DFT results

* VPt8 (I4/mmm): DFT (r2SCAN) minimum Pt–Pt interatomic distance 2.68 angstrom, shortest V–Pt bond length 2.71 angstrom
* ZnIn3Ga3Ge2 (P-62m): DFT (r2SCAN) width of the photon-energy range with hyperbolic dispersion 0.00 eV, mean interband ε″ (800–2500 nm) 93
* Sr2GeTe4 (P21/m): r2SCAN + SOC r2SCAN gap with SOC 0.42 eV
* D019 Mg0.25Cd0.75: DFT (r2SCAN) C_abs/V of a small sphere in water (400–700 nm) 4.9 μm²/μm³, C_abs/V of a small sphere in water (700–1350 nm) 1.2 μm²/μm³
* Y3Sc4 (Immm): DFT (r2SCAN) maximum ρλ over the transport axes 51.6 ×10⁻¹⁶ Ω m²
* Bi2Ta6O19 (P63/mcm): DFT (r2SCAN) per-atom electron population of the occupied O(2p) states 4.9, mean energy of the filled oxygen 2p states measured from the Fermi level -3.40 eV
* Ba2Zn3 (Immm): DFT (r2SCAN) mean Ba Bader volume 32.6 Å3, mean Zn Bader volume 27.9 Å3
* NaTl2MoCl6 (R-3m): r2SCAN+U+rVV10 magnetization M 0.00 μB per atom